DFT results

PBE gives CsTlCl2 (P-3m1) a bulk modulus K of 15 GPa.

PET-MAD-S 1.6 (machine-learned potential) predicts that CaMgS2 (calcium magnesium sulfide) (Imma) has a bulk modulus K of 69 GPa.

PET-OMat-S (machine-learned potential) predicts that ScGaAl2N4 (scandium gallium aluminum nitride) (P4/mmm) has a bulk modulus K of 214 GPa.

PET-OMAD-S (machine-learned potential) gives rocksalt CV (Fm-3m) a bulk modulus K of 284 GPa.

Experiment gives ClLi (Fm-3m) a bulk modulus of 29.8 GPa. PBE predicts that rocksalt ClLi has a bulk modulus K of 32 GPa.

Measurements on GeMg2 (Fm-3m) find a bulk modulus of 54.6 GPa (Voigt average from measured stiffnesses). r²SCAN predicts that antifluorite GeMg2 has a bulk modulus K of 56 GPa.

MACE-MPA-0 (machine-learned potential) gives TlGaP2 (thallium gallium phosphide) (R3m) a bulk modulus K of 66 GPa.

PET-OMAD-S+D3(BJ) (machine-learned potential) gives Bi4SeTe2 (R-3m) a bulk modulus K of 46 GPa.

PBE+D3(BJ) predicts that Li3Ag intermetallic (Fm-3m) has a bulk modulus K of 32 GPa.

MACE-MPA-0 (machine-learned potential) predicts that AlInNSb (P3m1) has a bulk modulus K of 60 GPa.

LDA predicts that AsIMgZn (P3m1) has a bulk modulus K of 32 GPa.

CHGNet 0.3.0 (machine-learned potential) predicts that CsGeCl3 (Pm-3m) (on the lattice of CsGeBr3) has a bulk modulus K of 21 GPa.